DFT (PBEsol) run on wurtzite GaN co-doped with Zn (16.7% of cation sites) and Ta (8.33% of cation sites), unstressed, disorder represented by a single Ga36Zn8Ta4N48 quasirandom cell (remark: not checked against measurements) finished: lattice constant a = 3.218 Å, lattice constant c = 5.212 Å
HSE06 on r²SCAN geometries run on amorphous In-Ga-Zn oxide (In:Ga:Zn = 3:1:1), O atom (bonded to 3 In and 1 Zn; 3.68 Å from the defect) at an O vacancy holding one H (charge +1; as H on metal; the missing O was bonded to 1 In and 3 Zn; nearest metals Zn at 2.0 Å, Zn at 2.1 Å, Zn at 2.4 Å, In at 2.5 Å and In at 3.0 Å) (remark: such values missed their lab check; a learned potential made the glass) finished: quadrupole coupling C_Q of ¹⁷O = 2.03 MHz
r²SCAN+rVV10 + harmonic transition-state theory on rescaled rev-vdW-DF2 geometries and vibrations run on diffusion of subsurface H toward the Si-terminated IrSi(011) surface, axes b < a < c, the most weakly bound atom of an adsorbed layer of 10.2 H atoms/nm² (8 per cell), with the others left on the surface, from its most stable site up to 2.15 Å deep to that on the surface, no tunneling (remark: not checked against measurements) finished: log10 of the rate constant in s⁻¹ (200 °C) = 11.7, log10 of the rate constant in s⁻¹ (300 °C) = 12.0, log10 of the rate constant in s⁻¹ (400 °C) = 12.1
r²SCAN ΔSCF run on β-silicon nitride, Si-site C neighboring Si-site P, charge -3, atom: C with 2 N at 1.50 to 1.53 Å, 1 P at 1.79 Å and 1 Si at 1.90 Å, part of the defect (remark: such values missed their lab check) finished: core-level C 1s binding-energy shift (relative to C on Si's site at charge 0) = -6.21 eV, initial-state part of the C 1s shift (relative to C on Si's site at charge 0) = -6.07 eV, final-state (screening) part of the C 1s shift (relative to C on Si's site at charge 0) = -0.14 eV
r²SCAN+rVV10 run on hydroxylated monoclinic HfO2(-111) surface bearing 2.3 terminal OH/nm² and 2.3 bridging OH/nm², after 1.5 OH/nm² were substituted by Br, 1.31 nm² surface cell finished: shift of the vacuum level from the unmodified surface (against the potential deep in the slab) = 0.22 eV
ωB97M-V/C-PCM//B3LYP-D4 run on HF-induced Si–O bond scission of the SiF3-OB(OH)3⁻ anion, a cluster model for borosilicate glass, in water, microsolvated by 3 extra waters, 1 mol/L etchant, associative route (remark: this method missed its lab check) finished: Gibbs energy barrier at 25 °C (largest rise from the reactants or any minimum reached first) = 26.2 kJ/mol, log10 of the Eyring rate per bond in s⁻¹ (25 °C, 1 mol/L of etchant) = 8.2
DD-RSH-CAM run on rhombohedral indium gallium zinc oxide (R3m), Zn-site Y finished: distance from the Y atom to its nearest neighbour, O (charge +1) = 2.12 Å, displacement of the Y atom from the lattice site (charge +1) = 0.01 Å
r²SCAN+rVV10 run on Si4O5N2 (amorphous), one Ne atom, most stable site in a single supercell, center 2.85 Å from the nearest unperturbed host atom, shortest guest–host distance d(Ne–O) = 2.87 Å (remark: not checked against measurements; a learned potential made the glass) finished: solution energy (from the free gas, negative if bound) = -0.16 eV, zero-point correction to the solution energy = 0.01 eV
rev-vdW-DF2 run on N in place of one Si atom in the top plane of the Si/Ti-terminated C54-TiSi2(131) surface, axes a < b < c, N relaxes off the site (remark: metastable, as a structure with a displaced host atom lies lower) finished: height of N above the clean surface's top atoms = 0.78 Å, displacement of N from the lattice site = 1.79 Å, distance from N to the nearest Ti = 1.82 Å, Bader charge of N = -1.18 e, largest displacement of a host atom = 0.20 Å
r²SCAN-D4//ωB97X-D3(BJ) run on gas-phase reaction e + WF2Cl3 → WF2Cl2 + Cl⁺ + 2e (remark: not checked against measurements) finished: thermochemical threshold energy at 0 K = 16.63 eV
HSE06-D3(BJ)//r²SCAN+rVV10 run on stepped Si(001)-(2×1) with rebonded SB steps, H-terminated except at the reaction site, reaction SiH4(g) → SiH3* + H* (dissociative adsorption) at two neighbouring rebonded atoms at a step's foot (bare Ge and bare Ge), 4.73 nm² surface cell (remark: not checked against measurements) finished: adsorption energy before reaction (negative if bound) = -0.41 eV, reaction energy (from the separated reactants to the product) = -2.12 eV
DFT (r2SCAN) run on wurtzite gallium nitride, As–vacancy pair moving on the N sublattice, path: the lowest for long-range travel, charge +1 (remark: a rival form or path lies close; not checked against measurements) finished: migration volume (positive if pressure raises the barrier) = 4.2 Å³, slope of the migration barrier with tensile biaxial strain in the (001) plane = -88 meV/%, slope of the migration barrier with tensile strain under uniaxial stress along [100] (minimum over orientations) = -89 meV/%, slope of the migration barrier with tensile strain under uniaxial stress along [100] (maximum over orientations) = 67 meV/%
r²SCAN+rVV10 run on 2-atom Al cluster on the Al(111) surface, most stable configuration found, no reaction with the surface (remark: this method missed its lab check) finished: binding energy per atom against isolated adatoms (positive if bound) = 0.20 eV, energy to detach one atom as an isolated adatom = 0.41 eV, energy per atom relative to the bulk metal = 0.67 eV, binding energy per atom against free atoms (positive if bound) = 3.07 eV
r²SCAN+rVV10 run on free-standing β-Ga2O3 (100) slab (C2/m phase) with 6 cation layers, indexed on a 12.2 × 3.0 × 5.8 Å cell, 2×1 cell, with 2 × (O replaced by NH) on each face per 35 Å² cell (remark: not checked against measurements) finished: surface energy (mean of both faces, relative to the crystal and free NH3 and H2O at 0 K) = 1.3 J/m2, energy relative to the bulk β (C2/m) phase and free NH3 and H2O at 0 K = 230.5 meV per cation, energy change from the bare film (per O replaced by NH, taking up NH3 and giving off H2O, negative if favorable) = 0.402 eV
hybrid DFT (HSE06) run on periclase (magnesium oxide), O-site N (remark: the host's gap may be too narrow; not checked against measurements) finished: transition level above valence band (+1/0) = 1.06 eV, transition level below conduction band (+1/0) = 5.48 eV, transition level above valence band (0/-1) = 2.44 eV, transition level below conduction band (0/-1) = 4.10 eV
harmonic transition-state theory on optB88-vdW//rev-vdW-DF2 run on the reaction CH3CH2CH2CH2* → CH3CH2CH2CH* + H* on Al-terminated γ-TiAl(110) (remark: the same calculation in rev-vdW-DF2 missed its lab check on barriers) finished: log10 of the forward rate constant in s⁻¹ (200 °C) = 4.7, log10 of the forward rate constant in s⁻¹ (300 °C) = 6.0, log10 of the forward rate constant in s⁻¹ (400 °C) = 7.0, log10 of the backward rate constant in s⁻¹ (300 °C, per site at unit coverages) = 2.0
r²SCAN with HSE06 band edges run on ferroelectric lithium niobate (R3c), Li-site Ni (remark: this method missed its lab check on levels) finished: zero phonon line (electron capture at charge +3) = 3.23 eV, relaxation energy (electron capture at charge +3) = 1.01 eV, mean phonon energy (electron capture at charge +3) = 70 meV, lower bound on the Huang Rhys factor (electron capture at charge +3) = 14.5, classical barrier to nonradiative capture (electron capture at charge +3) = 1.21 eV, emission width at 300 K (electron capture at charge +3) = 0.67 eV
TASK on r²SCAN geometries run on F-doped SnO2 (P42/mnm, 1.04% of O sites substituted, 5.7×10²⁰ cm⁻³), without spin-orbit coupling, periodic arrangement of neutral dopant atoms, undoped bulk r2SCAN cell dimensions (remark: the same calculation in HSE06 missed its lab check) finished: optical effective mass along c (undoped host with as many electrons in rigid bands) = 0.317 m_e, optical effective mass perpendicular to c (undoped host with as many electrons in rigid bands) = 0.383 m_e
r²SCAN molecular dynamics run on initially bare Cu(111), after adding 9.1 Cl per nm², one impact of a neutral 50 eV Ar atom, incident along the normal, aimed at a point 0.1 Å from the middle of the widest gap between the top atoms, on a line that passes 0.09 Å from Cu 0.5 Å below the top and 1.39 Å from Cu 2.5 Å below the top, slab at 0 K, depths below the host's highest atom, negative above it (remark: the pseudopotentials make the closest collision's repulsion too high; one trajectory, not a mean) finished: gain in potential energy (at 140 fs) = 23.23 eV
BEEF-vdW on rev-vdW-DF2 geometries run on clean Pt(111), ordered monolayer of the thiol C8H18S (R-SH → RS* + ½ H2, R = octyl) (remark: not checked against measurements; a small difference, which magnifies errors) finished: reaction energy per added molecule (on going from 3.75 to 4.28 per nm², negative if favourable) = -1.0 eV, reaction energy per added molecule (on going from 4.28 to 5.00 per nm², negative if favourable) = -0.4 eV
r²SCAN+rVV10//rev-vdW-DF2 run on Ru(CO) adsorbed on Ru/Si-terminated CsCl-type RuSi(110) (remark: the same calculation in rev-vdW-DF2 missed its lab check) finished: formation energy (against Ru(s), CH4(g), H2O(g) and H2(g)) = 2.72 eV
PBE0-D3(BJ)//ωB97X-D3(BJ) run on RuH2Cl⁻ + Cl dissociation channel of electron attachment to an isolated RuH2Cl2 molecule (remark: not checked against measurements) finished: thermochemical threshold energy at 0 K = 1.54 eV
optB86b-vdW run on bilayer of MoSSe (S-Mo-Se from the bottom) in AbA BcB stacking, stacking written from the bottom layer up, anion sites capitalized (remark: not checked against measurements; sensitive to the choice of valence shells) finished: interlayer spacing between the facing atomic planes = 3.076 Å
hybrid DFT (HSE06) run on an O vacancy with added 2 F near the interface of amorphous Al2O3 on amorphous InGaZn4O7, 0.4 Å into the amorphous Al2O3 from interface 2 (remark: one site in one model) finished: net spin moment (charge state 0) = 0.00 μB
DFT (LDA) run on rock-salt MgO with 2 Sr for Mg in 16 formula units, one quasi-random cell, stress-free, space group Fmmm, pseudocubic axes a ≤ b ≤ c, single domain at 0 K and fixed strain (remark: not checked against measurements; r2SCAN+rVV10 misses the rise in permittivity seen in real (Be,Mg)O films) finished: permittivity between fields of ±1 MV/cm (along c) = 18.5, polarization induced by 1 MV/cm (along c) = 1.55 μC/cm², energy density stored at 1 MV/cm (along c) = 0.77 J/cm³
rev-vdW-DF2 run on the reaction SiFI2* → SiI2* + F* on Si-terminated tetragonal MoSi2(112) (remark: not checked against measurements; a pose with a barely broken bond is lower) finished: reaction energy (each species adsorbed separately) = -0.28 eV
DFT (PBEsol) run on Mg-doped layered hexagonal ZnO (58.3% of cation sites, layers held flat), unstressed, disorder represented by a single Mg28Zn20O48 quasirandom cell (remark: not checked against measurements) finished: lattice constant a = 3.468 Å, lattice constant c = 4.284 Å
r²SCAN+rVV10 run on clean Si(001)-2×1 at an in-plane strain of +3.0%, reaction Si2H6(g) → SiH3* + SiH3* (dissociative adsorption; the two halves go to facing atoms of two dimer rows) at whichever two nearby dimer atoms give the lowest path (bare Si and bare Si), 2.51 nm² surface cell (remark: a bare dimer is flat rather than buckled in some state; on this stretched face a flat dimer may be lower) finished: length of the new Si-Si bond in the product (shorter of two) = 2.34 Å, length of the new Si-Si bond in the product (longer of two) = 2.34 Å
LAK on r²SCAN geometries run on amorphous In-Ga-Zn-O (In:Ga:Zn = 1:4:1), Ga atom (bonded to 4 O at 1.82 to 1.90 Å), quenched, defect-free, sample ID 2 (remark: such values missed their lab check; a learned potential made the glass) finished: quadrupole coupling C_Q of ⁷¹Ga = 15.5 MHz
ωB97X-D3(BJ) run on the transition state of the gas-phase protolysis Pt(MeCp)(CH3)3 + HCl → Pt(MeCp)(CH3)2Cl + CH4, singlet path, step 1 of 2 finished: H-C distance (bond that the reaction forms) = 1.29 Å, H-C Mayer bond order (bond that the reaction forms) = 0.51
ωB97M-V//ωB97X-D3(BJ) run on the gas-phase dissociative ionization e⁻ + CH2(SiCl3)2 → SiCl3CH2 + SiCl3⁺ + 2 e⁻, parent molecule: bis(trichlorosilyl)methane (remark: not checked against measurements) finished: thermochemical threshold energy at 0 K = 11.78 eV
r²SCAN ΔSCF on r²SCAN+rVV10 geometries run on hydroxylated α-Al2O3(0001) slab carrying 15.3 bridging OH groups per square nanometer of surface, Cl atom (in Cl3Ti; bonded to Ti; accepting an H bond from O; Cl-Ti 2.34 Å) of the adsorbed product of the step O-H* + TiCl4 → O-TiCl3* + HCl, surface coverage 0.73 nm⁻² (remark: its lab check passed, but had no case like this; the product may have lower forms) finished: core-level Cl 2p3/2 binding energy (from the vacuum level of the adsorbate-free surface, calibrated to one measured line) = 202.03 eV